According to r2SCAN, RuDySr2O6 [P2_1/c, #14] (temp. 600 K) has a frequency below which heat is carried (50%) of 60 cm-1 and a frequency below which heat is carried (90%) of 187 cm-1.

At the r2SCAN+rVV10 level, InSbSe4 [P2/m] (at 600 K) shows a frequency below which heat is carried (50%) of 45 cm-1 and a frequency below which heat is carried (90%) of 99 cm-1.

At the r2SCAN level, AlZnLa3S7 [P6_3, #173] (temp. 600 K) shows a frequency below which heat is carried (50%) of 36 cm-1 and a frequency below which heat is carried (90%) of 99 cm-1.

According to r2SCAN, LiAsF6 [R-3, #148] (temp. 300 K) has a frequency below which heat is carried (50%) of 62 cm-1 and a frequency below which heat is carried (90%) of 118 cm-1.

At the r2SCAN level, MgCuP2O7 [P-1, #2] (temp. 600 K) shows a frequency below which heat is carried (50%) of 73 cm-1 and a frequency below which heat is carried (90%) of 309 cm-1.

According to r2SCAN, ZrMgTeO6 [P-31c, #163] (temp. 600 K) has a frequency below which heat is carried (50%) of 82 cm-1 and a frequency below which heat is carried (90%) of 335 cm-1.

According to r2SCAN+rVV10, Ba3OTe2 [Pnma, #62] (temp. 600 K) has a frequency below which heat is carried (50%) of 31 cm-1 and a frequency below which heat is carried (90%) of 97 cm-1.

At the r2SCAN+U level, CoCaP2O7 [P-1, #2] (temp. 300 K) shows a frequency below which heat is carried (50%) of 74 cm-1 and a frequency below which heat is carried (90%) of 302 cm-1.

At the r2SCAN level, Ir3Ca5O12 [P-62m, #189] (temp. 600 K) shows a frequency below which heat is carried (50%) of 89 cm-1 and a frequency below which heat is carried (90%) of 226 cm-1.

At the r2SCAN+U level, TiMn3O8 [P6_3mc, #186] (temp. 300 K) shows a frequency below which heat is carried (50%) of 80 cm-1 and a frequency below which heat is carried (90%) of 155 cm-1.

At the r2SCAN level, ScY5N6 [C2/m, #12] (temp. 300 K) shows a frequency below which heat is carried (50%) of 89 cm-1 and a frequency below which heat is carried (90%) of 242 cm-1.

According to r2SCAN, Cr3AlMg2S8 [R-3m, #166] (temp. 300 K) has a frequency below which heat is carried (50%) of 64 cm-1 and a frequency below which heat is carried (90%) of 176 cm-1.